{"compound": "MgCo4(P2O7)4", "space_group": "P1, No. 1", "method": "r²SCAN+U", "calculated Eg (direct) [eV]": 0.26}
{"compound": "La3ZnSn3", "space_group": "C2/m, No. 12", "method": "DFT (r2SCAN)", "electric field gradient (EFG) Vzz at zinc nuclei [×10²¹ V/m²]": 1.22, "EFG asymmetry (Zn)": 0.76, "size of the Zn NMR quadrupolar coupling CQ [MHz]": 3.61, "max. NQR freq. (Zn) [MHz]": 0.992}
{"compound": "RbTlBe2F8", "space_group": "C2/m, No. 12", "method": "hybrid DFT (HSE06)", "calculated Eg [eV]": 5.28}
{"compound": "Sr2CaPbS4", "space_group": "P2/m, No. 10", "method": "r²SCAN + spin-orbit coupling", "magnitude of the valence-band spin splitting [meV]": 0.00, "valence-band spin-splitting coefficient α [eV Å]": 0.00, "CB spin splitting [meV]": 0.00, "spin-splitting parameter α of the conduction band [eV Å]": 0.00}